We ran RPBE on the (0001) facet of TiV<sub>3</sub>C<sub>2</sub>As<sub>2</sub> (P3m1) and found that its DFT (RPBE) adsorption energy for O* is -1.00 eV.
When Nb2PdSn (Immm) is calculated with r2SCAN+rVV10, the G-modulus is 51 GPa and the Young's modulus E is 140 GPa.
When melilite-type Ba<sub>2</sub>MgGe<sub>2</sub>O<sub>7</sub> is calculated with r2SCAN+rVV10, the calculated energy band gap is 4.30 eV.
We ran r2SCAN, against HSE06's band edges on interstitial S in Ca2MgO3 (P-3m1) and found that its defect donor level below the conduction band edge is 3.93 eV, its defect acceptor level above the valence band edge is 4.12 eV and its ionization energy of the deepest defect level, measured from the nearer band edge is 1.80 eV.
When PdTl<sub>2</sub>As (palladium thallium arsenide) (R3m) is calculated with DFT (r2SCAN), the average volume per atom is 26.6 Å3/atom.
We ran HSE06+D3 on Na<sub>2</sub>CdSnS<sub>4</sub> (sodium cadmium tin sulfide) (I-4) and found that its formation energy is -0.92 eV atom⁻¹.
We ran r2SCAN+U on BaV<sub>3</sub>O<sub>8</sub> (barium vanadium oxide) (P2<sub>1</sub>/m) and found that its mass density is 4.29 g cm⁻³ and its signed distance to the hull of all other phases (positive above) is -16 meV atom⁻¹.
When the (111) facet of L1₂-ordered Pt<sub>3</sub>Ag is calculated with DFT (r2SCAN), the vacuum work function is 5.33 eV.
We ran DFT (r2SCAN) on Fe<sub>3</sub>C (iron carbide) (P6<sub>3</sub>22) and found that its net magnetic moment μ is 1.75 μ_B/atom. Experiment gives Fe3C (cementite, Pnma) a saturation moment per atom of 1.2 μB (291 K, average per Fe atom at 18 C).
We ran an optimally tuned hybrid (PBE-based) on Ba<sub>2</sub>Ti<sub>3</sub>Nb<sub>4</sub>O<sub>18</sub> (barium titanium niobium oxide) (P2<sub>1</sub>/c) and found that its tuned SR EXX fraction is 22.0 % and its mean-square spread of the Wannier orbital chosen for optimal tuning is 1.12 Å².
We ran r2SCAN+rVV10 on C<sub>2</sub>SO<sub>4</sub>F<sub>4</sub> (P2<sub>1</sub>/c) and found that its formation energy is -1.46 eV atom⁻¹.
We ran DFT (r2SCAN) on PbPd2O4 (I41/a) and found that its net magnetic moment μ is 0.00 μ_B/atom.
When Zn<sub>2</sub>GaO<sub>2</sub>N (Cmc2<sub>1</sub>) is calculated with hybrid DFT (HSE06), the calculated energy band gap is 2.42 eV.
When intermetallic Sc<sub>5</sub>In<sub>2</sub>Pb<sub>2</sub> (Cmce) is calculated with DFT (r2SCAN), the bulk elastic modulus is 68 GPa.
When intermetallic LiPr<sub>2</sub>Zn<sub>16</sub> (R3m) is calculated with DFT (r2SCAN), the formation energy is -0.30 eV atom⁻¹.
When Hf<sub>3</sub>Al<sub>3</sub>C (hafnium aluminum carbide) (Fd-3m) is calculated with DFT (r2SCAN), the G-modulus is 90 GPa and the Young's modulus E is 224 GPa.
When ScTa<sub>2</sub>C<sub>3</sub> (scandium tantalum carbide) (C2/m) is calculated with DFT (r2SCAN), the mass density is 10.74 g cm⁻³, the signed distance to the hull of all other phases (positive above) is -15 meV atom⁻¹, the cohesive energy of the solid is 7.97 eV atom⁻¹ and the D(E<sub>F</sub>) is 0.23 per eV per atom.
When GeSeS (I2<sub>1</sub>2<sub>1</sub>2<sub>1</sub>) is calculated with G₀W₀@r2SCAN (with r2SCAN's spin-orbit coupling added), the calculated G0W0+SOC direct band gap is 3.38 eV and the calculated minimum direct gap minus fundamental gap from G0W0 with spin-orbit coupling is 0.25 eV.
We ran r2SCAN+rVV10 on the (001) facet of La<sub>4</sub>Al<sub>3</sub>O<sub>10</sub> (lanthanum aluminum oxide) (I4/mmm) and found that its vacuum work function is 2.93 eV.
We ran DFT (r2SCAN) on Os<sub>2</sub>Zn<sub>2</sub>B (osmium zinc boride) (Cmcm) and found that its mass density is 13.71 g cm⁻³, its signed distance to the hull of all other phases (positive above) is 169 meV atom⁻¹, its cohesive energy of the solid is 5.05 eV atom⁻¹ and its D(E<sub>F</sub>) is 0.53 per eV per atom.
When the (170) facet of intermetallic MgCuAl<sub>2</sub> (Cmcm) is calculated with DFT (r2SCAN), the specific surface energy is 1.14 J/m2.
We ran r2SCAN+U on Ca8La8CuCo7Nb8O48 (P1) and found that its bulk elastic modulus is 156 GPa.
We ran r2SCAN+rVV10 on the (103) facet of PbCu<sub>2</sub>S<sub>2</sub> (lead copper sulfide) (Pnma) and found that its specific surface energy is 0.60 J/m2.
When BiCuOTe (bismuth copper oxytelluride) (P4/nmm) is calculated with HSE06 with spin-orbit coupling, the minimum direct gap minus fundamental gap from HSE06 with spin-orbit coupling is 0.10 eV and the HSE06 band gap reduction due to spin-orbit coupling is 0.22 eV.